With PBEsol, we obtain for orthorhombic tantalum(V) nitride (ε_[100] = +3%, uniaxial) an E_strained − E_unstrained of 9.425 meV per atom and a longitudinal stress in uniaxial tension (+) or compression (−) of 8.192 GPa.
With PET-OMat-S (machine-learned potential), we obtain for MgInSb in R3m (biaxially strained by -1.2% in the (0001) plane) an E_strained − E_unstrained of 1.192 meV per atom and an average in-plane normal stress (+ tensile, − compressive) of -0.536 GPa.